Simulation summary

## amorphous gallium zinc oxide with an atomic Ga:Zn ratio of 1:2, 10 O atoms (those within 4 Å of the defect) at interstitial H (charge -1; as H on metal; nearest metals Zn at 1.6 Å, Zn at 1.7 Å, Zn at 2.9 Å, Zn at 3.1 Å and Ga at 3.2 Å)
r2SCAN meta-GGA results
remark: not checked against measurements; a learned potential made the glass; usually not the lowest form at this charge; without the cell's charged background, about 0.2 eV higher per unit of positive charge
mean initial-state ΔEB(O 1s) relative to the same atoms with no defect: -0.19 eV

## α-Ge, Si_{Ge}–B_{Ge} center, at the measured lattice, charge -1, C3v symmetry, local vibrational mode: the 2nd highest of 4, 2-fold degenerate
r2SCAN meta-GGA results
fractional contribution of the defect's boron atom to the kinetic energy of the mode: 0.92
fractional contribution of the defect's silicon atom to the kinetic energy of the mode: 0.02